Simulation summary

| Compound | Symmetry | Case | Method | Remark | Result |
|---|---|---|---|---|---|
| cubic C (carbon) | #227 | uniaxial deformation normal to the (111) planes, Poisson effect suppressed | DFT (r2SCAN) | - | frequency of the softest non-translational phonon mode in a small supercell under 12% tensile strain (negative values denote imaginary modes) 14.08 THz |
| gas-phase ion-pair formation e⁻ + CoMe(CO)4 → Co(CO)4⁺ + CH3⁻ + e⁻ | - | - | r²SCAN-D4//ωB97X-D3(BJ) | not checked against measurements; the double hybrid and the other functionals disagree; a ground state's spin is unsure | thermodynamic threshold (T = 0 K) 9.90 eV |
| diamond cubic Si | Fd-3m | Ge on Si's site next to Zn on Si's site, charge 0, spin 1, about Cs symmetry, nucleus: Si with 4 Si at 2.36 to 2.37 Å, 7.73 Å from the atom with the most spin, mean of 2 alike | hybrid DFT (HSE06) | the ground state is unsure | spin-up minus spin-down electron count in the atom's Voronoi cell 0.033 electrons; s contribution to the site's PAW-sphere spin magnetisation 0.002 electrons; PAW-sphere p spin population of the atom 0.014 electrons; d-orbital spin population in the atom's PAW sphere 0.001 electrons |
| reaction Ti(CH3CH(CH2)CH3)Br3* + H* → TiBr3* + CH3CH(CH3)CH3* on Al-terminated γ-TiAl(110) | - | - | optB88-vdW//rev-vdW-DF2 | this method puts whole depositions too far uphill | energy change of the surface reaction, each species adsorbed on its own -0.02 eV |
| single Co adatom on bare α-quartz SiO2(0001), closed by siloxane bridges | - | - | transition-state theory on PBEsol with r²SCAN+rVV10's prefactor | the same calculation in r2SCAN+rVV10 missed its lab check on barriers | rate constant k_hop(25 °C) per path, second easiest direction 7.3e+10 s⁻¹; rate constant k_hop(100 °C) per path, second easiest direction 1.6e+11 s⁻¹ |
| cubic scandium oxide | #206 | La_Sc, site 8a, first coordination shell 6 × O, average site–O distance 2.12 Å | r²SCAN with HSE06 band edges + a polaron self-interaction correction | such peaks were too low in GaN | peak photon energy emitted if electron capture by the +1 charge state is radiative 3.80 eV |
| amorphous InGaZnO4 with 6.9 OH per 100 Å² of surface | - | reaction O-H* + Ru(EtCp)2 → O-Ru(EtCp)* + EtCpH (Ru(EtCp)2 = bis(ethylcyclopentadienyl)ruthenium) at a full inhibitor layer of butanethiol (bound by BuSH + OH* → C4H9S* + H2O; 5.2 per nm²), surface cell area 1.16 nm², p = 10 Pa | transition-state theory on optB88-vdW//r²SCAN+rVV10 | not checked against measurements; from a constrained structure, not a true saddle; one patch of a glass that a learned potential made; the final products' energy is unknown; the slab has a lower form; with estimated vibrations | common logarithm of the net per-site reaction rate in s⁻¹ at 150 °C, competition from other reactions ignored -60.0; common logarithm of the net per-site reaction rate in s⁻¹ at 250 °C, competition from other reactions ignored -48.9; common logarithm of the net per-site reaction rate in s⁻¹ at 350 °C, competition from other reactions ignored -41.3 |
| one P atom filling a monovacancy 5.4 Å beneath the Cu(100) surface | - | - | rev-vdW-DF2 | this method missed its lab check on pure metals | substitution energy of P for Cu (P referenced to gas-phase PH3 minus 3/2 H2, Cu to solid Cu) -0.22 eV |
| H at a subsurface interstitial site of the Al/Sc-terminated Al3Sc(111) surface | - | adsorbate density 10.3 H nm⁻² (9/cell), lowest-energy position of the weakest-bound atom for depths from 2.15 to 4.3 Å, remaining adsorbates on the surface | RPBE on rescaled rev-vdW-DF2 geometries | the same calculation in rev-vdW-DF2 missed its lab check on pure metals | energy referenced to hydrogen adsorbed on the surface 0.69 eV |
| zinc-blende GaAs | F-43m | Rh on Ga's site | hybrid DFT (HSE06) | unreliable, as a larger cell changes the relaxation energy greatly | average phonon energy for hole capture in charge state -1 22 meV |
| single gas-phase pair of neutral Li and C atoms | - | spin treatment: unrestricted, state: lowest found | scalar-relativistic r²SCAN | - | ⟨S^2⟩ at 0.6 Å separation 0.76; ⟨S^2⟩ at 0.7 Å separation 0.76; ⟨S^2⟩ at 0.8 Å separation 0.76; ⟨S^2⟩ at 0.9 Å separation 0.77; ⟨S^2⟩ at 1 Å separation 0.77; ⟨S^2⟩ at 1.1 Å separation 0.76 |
| orthorhombic CaNiIn2 | #63 | r2SCAN-optimized geometry with lattice parameters a < c < b | LAK | - | ρ₀λ product along a (constant mean free path approximation) 14.2 ×10⁻¹⁶ Ω m²; ρ₀λ product along b (constant mean free path approximation) 21.4 ×10⁻¹⁶ Ω m²; ρ₀λ product along c (constant mean free path approximation) 11.2 ×10⁻¹⁶ Ω m²; resistivity × mean free path (constant MFP, based on direction-averaged conductivity) 14.5 ×10⁻¹⁶ Ω m² |
| Sc2Ni | Fd-3m | r2SCAN structure | DFT (PBEsol) | - | product of bulk resistivity and electron mean free path, ρ₀λ, for constant mean free path 69.5 ×10⁻¹⁶ Ω m² |
| gas-phase reaction GeMe3(OEt) → GeMe3(OH) + C2H4 | - | - | PBE0-D3(BJ) | not checked against measurements | reaction enthalpy at 298 K 69.5 kJ mol⁻¹; reaction entropy at 298 K and 1 bar 161 J/(mol K) |
| hydrogen-covered Si(001)-(2×1) surface, apart from the reaction site, with one antimony atom directly underneath that site | - | reaction SiHCl3(g) → SiHCl2* + Cl* (dissociative adsorption) at the two atoms of one dimer (bare Si and bare Si), 2.36 nm² slab cell | rev-vdW-DF2//r²SCAN+rVV10 | r2SCAN+rVV10 missed its lab check on barriers; a lower path may exist | E_a from the adsorbed state 0.31 eV; apparent barrier referenced to separated reactants -0.08 eV; reverse reaction barrier 1.40 eV; max(E_j − E_i) over all states i and later states j of the reaction path 0.31 eV |
| gas-phase reaction BCl3 → BCl2 + Cl | - | - | CCSD(T)//PBE0-D3(BJ) | not checked against measurements | enthalpy of bond dissociation at 298 K 488.1 kJ mol⁻¹ |
| BF2/Ir(211) adsorption system | - | - | rev-vdW-DF2 | - | shortest interfacial B–Ir bond, adsorbate B to surface Ir 2.10 Å; F–B bond length in the adsorbate 1.34 Å |
| fluorinated monoclinic ZrO2(-111) surface at a F coverage of 18.0 nm⁻² | - | reaction Zr(OCH3)3* + F* + Si(CH3)3(OCH3)(g) → Zr(OCH3)4* + SiF(CH3)3(g) at a top Zr atom (originally bonded to already come out onto the surface, 6.4 Å from its site, and has 6 F), on a reconstructed surface, cell area 1.33 nm² | rev-vdW-DF2//r²SCAN+rVV10 | not checked against measurements; includes a rearrangement of the surface; the surface has many rebuilt forms, and lower ones may exist; the surface is metastable, as it has a lower form | reaction energy of the ligand's uptake -0.50 eV |
| monoclinic hafnium oxide | #14 | Sc_Hf, q = -1, defect density 1×10²⁰ cm⁻³, RTA at 300 K, without phonon-carrier scattering | r²SCAN + T-matrix and Boltzmann transport | this method missed its lab check on dopants that give free carriers; the defect's scattering is probably a little low; the host's anharmonic force constants fit less well than usual | frequency up to which the spectral thermal conductivity integrates to 50% of κ_lat 2.2 THz; phonon MFP Λ at κ_cum/κ_L = 50% 42 nm |
| Mo(C6H6)(CO)3(a) → Mo(C6H6)(CO)2(a) + CO(a) on oxygen-precovered molybdenum (110) at 11.4 O nm⁻² | - | simulation cell of 1.75 nm² in the surface plane | harmonic transition-state theory on RPBE//rev-vdW-DF2 | the layer has a lower arrangement that the search missed; the layer rearranges into a higher form than its reference, and a lower one may exist | log10 of the reactive sticking coefficient at 300 °C, neglecting site blocking by the layer -23.3 |
| non-crystalline In–Ga–Zn oxide with [In]:[Ga]:[Zn] = 4:1:1 | - | O atom (of a hydroxyl; neighbours In at 2.19 Å (which has 6 O), In at 2.20 Å (6 O); H at 0.983 Å; 0.98 Å from the defect) at interstitial H (charge +1; as a hydroxyl; nearest metals In at 2.4 Å, In at 2.8 Å, In at 2.8 Å, In at 2.9 Å and Ga at 3.0 Å), 1 eV smearing, energy calibration from the experimental ZnO peak position | r²SCAN with half a core hole | not checked against measurements; a learned potential made the glass | absolute height of the 1st of 2 peaks in the oxygen K-edge absorption spectrum 0.70 Mb; absolute height of the 2nd of 2 peaks in the oxygen K-edge absorption spectrum 1.28 Mb |
| gas-phase dissociative electron attachment e⁻ + AlMe2(iPr) → AlMe(iPr) + CH3⁻ | - | - | ωB97M-V//ωB97X-D3(BJ) | not checked against measurements | thermodynamic threshold (T = 0 K) 3.57 eV |
| the reaction NH3* → NH2* + H* on Ru(0001) precovered with 2.0 CH2CHCHCH2 per nm² | - | 1.02 nm² cell | RPBE//rev-vdW-DF2 | - | activation energy from the adsorbed reactant 1.20 eV; activation energy of the reverse reaction from the separately adsorbed products 1.41 eV; difference in gas-referenced transition-state energy between the covered and clean surfaces (covered − clean) 0.29 eV |
| initially bare α-Al2O3(0001), after adsorbing 0.7 HF per nm² | - | 1.37 nm² cell | r²SCAN+rVV10 | from a provisional projection | mean F-Al ICOHP for added F bonded to 1 Al -7.65 eV; average covalent bond order ICOBI between F and Al for newly added F bonded to 1 Al 0.64 |